Simulation summary

1. BaSrAg₂Ge₆ (space group Amm2): optB88-vdW electronic density of states near the Fermi level (within about 0.4 eV) 0.343 states/eV per atom, energy relative to the composition-weighted average of SrAgGe₃ and BaAgGe₃ in their I4mm forms 2.149 meV/atom
2. Ba₆InGaO₁₀ (space group I-42m), (001) biaxial strain, ε = +1.5%: OFR2 electronic density of states near the Fermi level (within about 0.4 eV) 1.121 states/eV per atom
3. CoRuPd₂Si₂ (space group P-4m2): BEEF-vdW electronic density of states near the Fermi level (within about 0.4 eV) 0.776 states/eV per atom, spin polarization around the Fermi energy -45.02 %, highest spin moment of any atom 1.217 μ_B
4. HfZr₂Ti₃Nb₃Pd₃ (space group Cmm2): r²SCAN+rVV10 electronic density of states near the Fermi level (within about 0.4 eV) 0.907 states/eV per atom, energy relative to the composition-weighted average of HfTiNbPd and ZrTiNbPd in their P4mm forms 0.467 meV/atom
5. Ni3Cu2Ga (space group P2/m): HSEsol electronic density of states near the Fermi level (within about 0.4 eV) 0.276 states/eV per atom
6. Ag₃O (space group P-31m): optB88-vdW electronic density of states near the Fermi level (within about 0.4 eV) 0.228 states/eV per atom
7. Rh₅Au₄ (space group I4/mmm): BEEF-vdW electronic density of states near the Fermi level (within about 0.4 eV) 1.597 states/eV per atom
8. Ba3FeBi2O9 (space group P-3m1), +6.75% shear strain between [11-20] and [1-100]: DFT-HSE06 electronic density of states near the Fermi level (within about 0.4 eV) 0.061 states/eV per atom, spin polarization around the Fermi energy -38.33 %, highest spin moment of any atom 4.072 μ_B, ΔE vs. the undeformed cell 15.73 meV/atom, tangential stress 5.044 GPa
9. WC-type niobium nitride: HSEsol electronic density of states near the Fermi level (within about 0.4 eV) 0.058 states/eV per atom
10. W₂IrNi (space group Pmmm): DFT-PBEsol electronic density of states near the Fermi level (within about 0.4 eV) 0.677 states/eV per atom, frequency of the highest optical mode at Γ in the computed cell 241.9 cm-1
11. ScCuSi (space group Cmcm): DFT (LDA) electronic density of states near the Fermi level (within about 0.4 eV) 0.490 states/eV per atom
12. ordered Sn₃.₅Si₂.₅C (space group R3m): DFT-HSE06 electronic density of states near the Fermi level (within about 0.4 eV) 0.244 states/eV per atom
13. SrCe₃Hg₄ (space group Im-3m): DFT-HSE06 electronic density of states near the Fermi level (within about 0.4 eV) 0.741 states/eV per atom, spin polarization around the Fermi energy 17.10 %, highest spin moment of any atom 1.067 μ_B
14. La₃Y₂LuSb₃Bi₃ (space group Cm): AM05 electronic density of states near the Fermi level (within about 0.4 eV) 0.191 states/eV per atom
15. V₃In (space group P4/mmm): DFT-PBEsol electronic density of states near the Fermi level (within about 0.4 eV) 0.793 states/eV per atom, frequency of the highest optical mode at Γ in the computed cell 302.0 cm-1
16. YCu4Zn2 (space group I4/mmm): DFT-PBEsol electronic density of states near the Fermi level (within about 0.4 eV) 0.417 states/eV per atom
17. Ni₂PbO₄ (space group Fd-3m): PBEsol+U electronic density of states near the Fermi level (within about 0.4 eV) 0.194 states/eV per atom, spin polarization around the Fermi energy 97.35 %, highest spin moment of any atom 1.772 μ_B
18. In5Ga2As3Bi4 (space group R3m), on the lattice of In5Ga2As3Sb4: DFT-PBEsol electronic density of states near the Fermi level (within about 0.4 eV) 0.129 states/eV per atom
19. MnAu (space group P4/mmm): DFT-r2SCAN electronic density of states near the Fermi level (within about 0.4 eV) 0.427 states/eV per atom, frequency of the highest optical mode at Γ in the computed cell 178.2 cm-1, highest spin moment of any atom 4.319 μ_B; vs experiment: ordered moment = 4.6 μB (CsCl type, tetragonally distorted at room temperature, for Mn, extrapolated to 0 K)
20. paramontroseite vanadium dioxide (space group Pnma), (001) biaxial strain, ε = -1%: DFT-r2SCAN electronic density of states near the Fermi level (within about 0.4 eV) 0.393 states/eV per atom, spin polarization around the Fermi energy 99.91 %, highest spin moment of any atom 0.910 μ_B, ΔE vs. the undeformed cell 1.295 meV/atom, mean in-plane normal stress in the tension-positive convention -2.078 GPa
21. HfAg (space group P4/nmm): DFT-HSE06 electronic density of states near the Fermi level (within about 0.4 eV) 0.427 states/eV per atom
22. Co₃Pt₆Cu₂Ni (space group C2/m): rVV10 electronic density of states near the Fermi level (within about 0.4 eV) 1.080 states/eV per atom, spin polarization around the Fermi energy -47.78 %, highest spin moment of any atom 1.884 μ_B
23. MgScCu2 (space group Immm): optB88-vdW electronic density of states near the Fermi level (within about 0.4 eV) 0.661 states/eV per atom
24. CaAuAgSiGe (space group C222₁): DFT-PBEsol electronic density of states near the Fermi level (within about 0.4 eV) 0.295 states/eV per atom, frequency of the highest optical mode at Γ in the computed cell 373.7 cm-1, energy relative to the composition-weighted average of CaAuAgGe₂ and CaAuAgSi₂ in their I-4m2 forms -0.085 meV/atom